hexagonal ZrRhSn [P-62c]; r2SCAN; r2SCAN superconducting coherence length in the clean limit: 264 nm; intrinsic London penetration depth calculated with r²SCAN: 120 nm; twice the first moment of the Eliashberg function α²F(ω) in r2SCAN: 98 meV²; Allen-Dynes logarithmic average frequency ωln calculated with the r2SCAN functional: 11.9 meV
MgAl2SiAs4 [Pmn21], temperature: 300; r2SCAN; c-axis κ_lat at 300 K from first-principles Boltzmann transport (r²SCAN): 28.44 W/(m·K)
rhombohedral GeAs4 [R-3m]; r2SCAN+rVV10; ρ_calc: 6.37 g cm⁻³; energy above the convex hull of competing phases: 175 meV atom⁻¹; cohesive energy per atom: 3.12 eV atom⁻¹; density of states at the Fermi level: 0.42 per eV per atom
LiNbO3-type FeScO3; r2SCAN+U, with HSE06's ε∞; static εr: 20.3
monoclinic BiBO3 [Cc]; r2SCAN; modulus of elasticity in shear: 39 GPa; Young's modulus of elasticity: 100 GPa
orthorhombic K4BaU3O12 [Fmm2]; an independent-particle absorption spectrum (r2SCAN+rVV10, shifted to HSE06's gap); calculated optical absorption edge minus bandgap: 0.72 eV; birefringence Δn at 589 nm: 0.023; index of refraction n for 589 nm light: 1.90
trigonal LaCuSe2 [P3m1]; r2SCAN; modulus of elasticity in shear: 25 GPa; Young's modulus of elasticity: 67 GPa
hexagonal MoRe2B6 [P6_3/mmc]; HSE06; calculated band gap: 0.00 eV
tetragonal Ta4ReSi3 [I4/mcm]; r2SCAN; net spin moment: 0.00 μ_B/atom
BaNd3CuTe4 [R3m]; r2SCAN (remark: 4f moments left out); net spin moment: 0.00 μ_B/atom
tetragonal CoNi3Be5 [I4mm]; r2SCAN; ρ_calc: 6.06 g cm⁻³; energy above the convex hull of competing phases: 12 meV atom⁻¹; cohesive energy per atom: 4.57 eV atom⁻¹; density of states at the Fermi level: 0.27 per eV per atom
tetragonal MgRhIn [P4_2/mmc], (112) slab; r2SCAN; electron work function: 4.05 eV
rhombohedral Lu2SnC [R-3m]; r2SCAN; average volume per atom: 20.5 Å3/atom
cubic MgCdSi [F-43m], temperature: 300; Boltzmann equation in PET-MAD, on a structure that the potential relaxed and DFT didn't; proportion of lattice thermal conductivity due to interband phonon tunnelling at 300 K (Boltzmann transport, machine-learned interatomic potential): 1.90 %; relative contribution of four-phonon processes to the scattering of heat-carrying modes at 300 K, from the Boltzmann transport equation with a machine-learned potential: 11.4 %; phonon mean free path at which the normalized cumulative κL reaches 0.5 (BTE with an MLFF, T = 300 K): 89.6 nm; a-axis lattice thermal conductivity at 300 K (BTE, machine-learned potential): 4.75 W/(m·K); b-axis lattice thermal conductivity at 300 K (machine-learned interatomic potential, phonon BTE): 4.75 W/(m·K); κph ∥ c (300 K, BTE, ML potential): 4.75 W/(m·K)
CaPt2Al2 [I4/mmm], (112) surface; r2SCAN; electron work function: 4.05 eV
trigonal VF2 [P-3m1], scheme: MBD-FI, parts: layers; HSE06 without dispersion (on r2SCAN+U+rVV10's structures); exfoliation energy (HSE06, no vdW correction): -4.6 meV Å⁻²